Simulation summary

According to LAK on r²SCAN geometries, 3C-SiC (F-43m) with N on 1.56% of the C sites (7.6×10²⁰ cm⁻³) (periodic array of neutral dopants, at the undoped r2SCAN lattice, no spin-orbit coupling) (remark: not checked against measurements) has a height of the Fermi level above the conduction band bottom of 0.400 eV. According to RPBE//r²SCAN+rVV10, the etch step (*Si)(*SiH)2SiH + H2O(g) → (*Si)(*SiH)2Si(OH) + H2(g) (H2O replacing H) on Si(110), with one H on each top Si atom (1.25 nm² cell) (remark: r2SCAN+rVV10 missed its lab check on barriers) has an E_act (adsorbed reactants → TS) of 1.74 eV, an energy of the transition state with respect to the infinitely separated reactants of 1.79 eV, a ΔE‡_rev (adsorbed products → TS) of 2.14 eV and an overall activation barrier including desorption (largest uphill energy difference from any state to a later one) of 1.79 eV. According to r²SCAN with HSE06 band edges, Ni incorporated on the Hf sublattice in monoclinic hafnium oxide (P21/c) (remark: such peaks were too low in GaN; this method missed its lab check on levels) has a luminescence band maximum for radiative capture of an electron by the defect with charge -1 of 2.79 eV. According to LAK on r²SCAN geometries, an O atom (bonded to 2 In and 1 Ga at 1.97 to 2.08 Å) in amorphous InGaZnO4 (defect-free, quenched sample 2) (remark: such values missed their lab check; a learned potential made the glass) has a ¹⁷O quadrupole coupling C_Q (eQV_zz/h) of 3.24 MHz. At the LAK + Boltzmann transport with a constant mean free path level, beta-calcium (crystal structure from r2SCAN) (remark: the same calculation in r2SCAN missed its lab check; the lattice has imaginary phonons at 295 K in one or more functionals) shows an ordinary Hall coefficient R0 in the weak-field limit at 295 K (negative for electron-like carriers) of -1.30 ×10⁻¹⁰ m³/C. At the r²SCAN with HSE06 band edges + a polaron self-interaction correction level, Mg incorporated on the Si sublattice in disilicon dinitride oxide (Cmc21) (remark: an unsure finite-size correction; a charge may not be stable; such peaks were too low in GaN) shows a luminescence band maximum for radiative capture of an electron by the defect with charge -1 of 3.07 eV. According to r²SCAN-D4//ωB97X-D3(BJ), the gas-phase ion-pair formation e⁻ + GeCpMe3 → GeCpMe2⁺ + CH3⁻ + e⁻ (remark: not checked against measurements) has a thermodynamic energy threshold E_thr at 0 K of 9.00 eV. At the r²SCAN+rVV10 level, Al on In's site in free-standing monolayer InSe (remark: a lower bound, as the guest's own compounds aren't counted; not checked against measurements) shows an E_form of the neutral defect, In-rich, Al reference: fcc bulk of -0.40 eV and an E_form of the neutral defect, Se-rich, Al reference: fcc bulk of -1.60 eV. At the PBEsol on r²SCAN geometries level, W-site Li at the energy barrier top for 1/2[1-11] shear on (110) in tungsten (Im-3m) (remark: not checked against measurements; the reference site may not be converged) shows a ΔE_seg (site adjacent to the fault plane, nearest position, negative = segregation favored) of -0.482 eV. According to PBEsol + Boltzmann transport with a constant mean free path, In (I4/mmm) (r2SCAN structure) (remark: the same calculation in r2SCAN missed its lab check; the mean Hall coefficient's sign depends on the scattering that is assumed) has an ordinary RH at 295 K (H ∥ a, low-field limit, negative if electron-like) of -0.257 ×10⁻¹⁰ m³/C, a low-field ordinary Hall coefficient RH at 295 K for B ∥ c of 1.10 ×10⁻¹⁰ m³/C and a directionally averaged low-field Hall coefficient R0 at T = 295 K of 0.195 ×10⁻¹⁰ m³/C. At the RPBE ΔSCF on r²SCAN+rVV10 geometries level, a surface Ru atom (bonded to 6 Al and 4 Ru, and to C of the adsorbate; 0.1 Å above the adsorbate-free surface's top heavy atom; one of 2 alike) beside intact adsorbed thiophene on clean (110)-oriented RuAl surface (adsorbate coverage of 1.00 per nm²) (remark: its lab check passed, but had no case like this; at best metastable, as a reacted form is lower) shows a Ru 3d5/2 chemical shift referenced to the substrate's own Ru 3d5/2 line of 0.14 eV. According to B2GP-PLYP-D3(BJ)//ωB97X-D3(BJ), the gas-phase dissociative ionization e⁻ + GeMeBr2 → GeMeBr⁺ + Br + 2 e⁻ (remark: not checked against measurements) has a thermodynamic energy threshold E_thr at 0 K of 10.69 eV. According to ωB97X-D3(BJ), the gas-phase silylation Rh(EtCp)(CO)2 + SiH4 → Rh(SiH3)(CO)2 + EtCpH (EtCpH: 1-ethylcyclopentadiene) has an entropy of reaction at 298 K and 1 bar of 52.1 J/(mol K) and a zero-point vibrational energy contribution to the heat of reaction of 5.1 kJ/mol. According to CCSD(T)//ωB97X-D3(BJ), gas-phase GeH2(GeH3) fragmentation yielding GeH2 and GeH3 (remark: not checked against measurements) has a bond dissociation energy (BDE) at 0 K of 1.91 eV. According to ωB97M-V//ωB97X-D3(BJ), the gas-phase dissociative ionization e⁻ + W(NtBu) → W + NtBu⁺ (rearranged) + 2 e⁻ (remark: not checked against measurements; unsure, as CCSD(T) disagrees; a ground state's spin is unsure) has a thermodynamic energy threshold E_thr at 0 K of 11.37 eV. At the r²SCAN ΔSCF level, the metal atom (of those within 4 Å) whose 1s level changes most at interstitial H (charge +1) in a-In–Ga–Zn–O with cation ratio In:Ga:Zn = 4:1:1 (remark: not checked against measurements; a learned potential made the glass; without the cell's charged background, about 0.2 eV higher per unit of positive charge; some sites aren't minima in HSE06; some sites include a lasting rearrangement of the glass) shows an In 3d core-level shift (CLS) averaged over 13 In sites and referenced to the mean In binding energy in the defect-free film of 0.14 eV, a minimum In 3d core-level binding-energy shift over 13 In sites (relative to the In mean in the defect-free film) of -0.39 eV, a highest In 3d core-level shift among 13 In sites, relative to the mean In 3d binding energy of the defect-free film of 0.53 eV, a mean shift in In 3d core-electron binding energy (ΔCEBE) across the 6 sites whose first coordination shell is 5 O, measured from the In average in the defect-free film of 0.13 eV and a mean shift in In 3d core-electron binding energy (ΔCEBE) across the 7 sites whose first coordination shell is 6 O, measured from the In average in the defect-free film of 0.14 eV. According to HSE06 on r²SCAN geometries, a Ga atom (neighbours O at 1.84, 1.85, 1.86, 2.08 and 2.11 Å; nearest metal Zn at 2.87 Å; 2.54 Å from the defect) at interstitial H (charge +1; as a hydroxyl; nearest metals Zn at 2.5 Å, Ga at 2.5 Å, In at 2.6 Å, Ga at 2.7 Å and In at 2.8 Å) in a-In–Ga–Zn–O with cation ratio In:Ga:Zn = 2:1:1 (remark: such values missed their lab check; a learned potential made the glass; the sign means little, as η is near 1) has a quadrupole interaction constant C_Q of the ⁷¹Ga nucleus of 21.9 MHz and an asymmetry ηQ of the quadrupole coupling tensor of 0.97. At the HSE06 level, Cr on Zr's site in monoclinic ZrO2 (P21/c) (net spin 3 μB at charge -1 and 4 μB at charge -2) shows an ε(-/2-) − Ev of 4.37 eV and an Ec − ε(-/2-) of 0.92 eV. According to r²SCAN+rVV10, MeCHO adsorbed on Si0.5Ge0.5(100)-(2×1), with one H on each dimer atom (coverage 0.82 per nm², reacted: C2H5O (with H from the surface, on Si)) (remark: not checked against measurements; one random arrangement of the alloy; other products may be lower) has an adsorption energy with surface reaction, referenced to the gas-phase molecule (exothermic negative) of -1.87 eV. At the HSE06-D3(BJ)//r²SCAN+rVV10 with a CCSD(T) cluster correction level, the etch step (*O)3SiBr + HF(g) + H2O(g) → (*O)2SiBrF + *OH + H2O(g) (HF breaking the Si-O back bond, with H2O as the proton's relay) on α-cristobalite SiO2(101) surface with 4.9 single silanols/nm² (lateral cell size: 1.63 nm²) (remark: not checked against measurements) shows a coadsorption energy E_coads of both reactant molecules (negative = bound) of -1.19 eV, a reaction energy from separated reactants to separated products of 0.74 eV and a ΔE (separated reactants → adsorbed products) of 0.06 eV. According to HSE06, Ru at a substitutional site in cubic diamond (carbon) (remark: less sure for a partly filled d or f shell; the host's gap may be too narrow) has an ε(+/0) − Ev of 0.13 eV, an Ec − ε(+/0) of 5.16 eV, an ε(0/-) − Ev of 4.92 eV and an Ec − ε(0/-) of 0.38 eV. At the transition-state theory on HSE06-D3(BJ)//r²SCAN+rVV10 level, MoO2Cl2 adsorbed on a full inhibitor layer of ethanol (bound by EtOH + OH* → C2H5O* + H2O; 4.7 per nm²), less one molecule per cell, on non-crystalline Ta2O5 with 4.7 surface OH groups per square nanometer (1.27 nm² slab cell, gas phase at 10 Pa) (remark: not checked against measurements; one patch of a glass that a learned potential made; the slab has a lower form; with estimated vibrations) shows a log₁₀ of the equilibrium fractional surface coverage of the undissociated molecule at 400 °C, reactions excluded of -7.3. At the PBEsol level, zinc-blende aluminum arsenide (F-43m) shows an Al–As distance to the 4 nearest As neighbors of 2.46 Å and a k_stretch(Al–As) for the 4 nearest As atoms of 5.8 eV/Å². According to rev-vdW-DF2//r²SCAN+rVV10, the reaction [C6H5N]H* + HfCl4 → [C6H5N]HfCl3* + HCl at a full inhibitor layer of aniline (bound by aniline + OH* → C6H6N* + H2O; 3.6 per nm²) on native oxide of Co metal (wurtzite CoO(0001) model, 5.7 bridging OH groups per nm²) (1.40 nm² periodic slab model) (remark: not checked against measurements; from a constrained structure, not a true saddle; the products lie above the transition state; this method nearly closes the oxide's gap) has an energy of the transition state with respect to the separated reactants of 1.32 eV.